When tetragonal barium tantalum oxide (Ba$_3$Ta$_5$O$_{15}$) (space group P4/mbm) is calculated with r2SCAN, the shear elastic modulus is 108 GPa, the modulus of elasticity in tension is 273 GPa, the Poisson ratio (ν) is 0.26, the mass per unit volume is 8.13 g cm⁻³, the B is 187 GPa and the universal anisotropy index A^U is 0.44.